Calculated properties

- KO<sub>2</sub>Tl [R-3m]: PBEsol+D4 (remark: doubtful) total (electronic + ionic) dielectric constant 13.1
- Bi<sub>2</sub>O<sub>8</sub>SSb<sub>4</sub> [P-1]: r2SCAN+D4 V/N 17.8 Å^3/atom
- CaZn2Ga2 [Fmmm]: PBEsol unit cell dimension a 5.763 Å, b-axis length 5.775 Å, c-axis length 11.07 Å, mass density 5.594 g/cc, mean NN distance 2.619 Å, average distance from Ga to its 8 nearest neighbors 2.726 Å
- AlAs<sub>2</sub>Ga<sub>3</sub>Sb<sub>2</sub> [P3m1], -3% biaxial strain in the (11-20) plane, other dimensions held: HSE06 calculated band-gap energy 0.22 eV